Simulation summary

formula  space group  functional  E_mix (ref. AgHF₂ and LiHF₂, both R-3m) [meV/atom]
LiAgH₂F₄  P2/m, No. 10  DFT (PBEsol)  12.24